Computed values

PBEsol gives SiSn (R3m) (-3% biaxial strain in the (0001) plane) a strain normal to the (0001) plane of 1.446 %.
r2SCAN predicts that Ni$_3$TeO$_6$ (No. 146) (ε$_{biax}$ = -1% in the (0001) plane) has a strain normal to the (0001) plane of 0.906 %.
PBEsol predicts that alpha-AlPO$_4$ (ε$_{biax}$ = -0.8% in the (0001) plane) has a strain normal to the (0001) plane of 0.187 %.
PBE gives Cd2SeTe (P3m1) (+1.5% biaxial strain in the (0001) plane) a strain normal to the (0001) plane of -1.164 %.
PBE gives AlBN$_2$ (No. 156) (ε$_{biax}$ = -3.6% in the (0001) plane) a strain normal to the (0001) plane of 1.194 %.
PBE predicts that CoCu (No. 156) (ε$_{biax}$ = +1% in the (0001) plane) has a strain normal to the (0001) plane of -0.599 %.
PBEsol gives HfZr$_2$Ti$_2$N$_5$ (No. 166) (ε$_{biax}$ = -2.4% in the (0001) plane) a strain normal to the (0001) plane of 1.961 %.
PBEsol predicts that TiCoGe (No. 189) (ε$_{biax}$ = -0.8% in the (0001) plane) has a strain normal to the (0001) plane of 0.835 %.
PBEsol gives CoNi$_4$Cu$_5$ (No. 187) (ε$_{biax}$ = -2.25% in the (0001) plane) (remark: doubtful) a strain normal to the (0001) plane of 1.406 %.
PBE gives Ag$_2$TaNbO$_6$ (No. 146) (ε$_{biax}$ = -2% in the (0001) plane) a strain normal to the (0001) plane of 1.992 %.
PBE gives CrFe$_3$O$_6$ (No. 146) (ε$_{biax}$ = -2% in the (0001) plane) a strain normal to the (0001) plane of 1.864 %.
PBE gives InGaSb$_2$ (No. 156) (ε$_{biax}$ = -1% in the (0001) plane) a strain normal to the (0001) plane of 0.462 %.